Computed values

formula	case	method	length of its Cl-Hf bond to the surface (before the kick) [Å]	Bader charge of the kicked Cl (before the kick) [e]	mean Bader charge of the Hf bonded to it (before the kick) [e]
initially bare monoclinic HfO2(-111), then modified (added HCl: 3.1 per nm²)	recoil ejection of Cl from the surface, kick along the outward normal to the Cl atom, which has 1 Cl-Hf bond to the surface and is outermost, 1.31 nm² cell at 0 K	r2SCAN	2.49	-0.71	2.62